Calculated properties

Compound, Space group, Case, Method, Remark, E_vac − EF [eV]
YNb₂B₆, -, "slab cut parallel to the (101̄0) plane, t_film ≈ 14 Å, surface ∥ parent {11-20}_hex, V replacing the outermost Nb", HISS, -, 5.8
Sc₃Sb₂S(101̄0), P3̄m1, thickness t = 13.6 Å, HSE06 hybrid DFT, -, 3.5
Ru₄RhNi(112̄0), P3m1, thickness t = 8.0 Å, HISS, -, 4.3
Y₂Nb₂C₃(001), C2/m, thickness t = 10.9 Å, r2SCAN meta-GGA, -, 3.7
Mg₂La₈In(110), C2/m, thickness t = 10.4 Å, rMS-RPBEl, -, 2.6
SrAuSn₂(001), Cmcm, thickness t = 7.0 Å, DFT (PBEsol), -, 3.9
Pt₃Cu₂(101̄0), P3̄m1, thickness t = 4.7 Å, r2SCAN meta-GGA, -, 5.3
V₄Au₂CN(101̄0), P3̄m1, thickness t = 10.1 Å, r2SCAN meta-GGA, -, 3.7
MgZr₃N₄(100), I4/mmm, thickness t = 6.8 Å, HISS, doubtful, 1.9
Sc5Al3, P4/mmm, "(110) surface, 6.6 Å film", DFT (PBEsol), -, 3.5
NbMo₂Se₄Te₂, -, "W_Mo (next to 6 Se) in a sheet, 1 of 6 replaced", DFT-LDA, "doubtful: the cells may differ in a second way, such as a distortion that only some of them made, so their differences needn't come from the stated change", 5.5
Ta₅Pt(100), C2/m, thickness t = 14.4 Å, SG4, -, 4.1
BaLaTe₂(112̄0), R3̄m, thickness t = 7.0 Å, DFT (PBEsol), -, 2.7
CaZn2AlSi, I-4m2, "(100) surface, 6.0 Å film", HSE06 hybrid DFT, -, 4.0
Sc₄PdAg₃(110), P4/mmm, thickness t = 7.1 Å, r2SCAN meta-GGA, -, 3.5
ScPdGa(112̄0), P6̄m2, thickness t = 6.5 Å, HSE06 hybrid DFT, -, 4.4